Simulation summary

formula, symmetry, theory, field gradient Vzz (S) [×10²¹ V/m²], field gradient's asymmetry (S), quadrupole coupling size (S) [MHz], highest NQR line (S) [MHz]
C28H32NiP2S2, P-1, r2SCAN+rVV10, 18.2, 0.75, 30.5, 16.6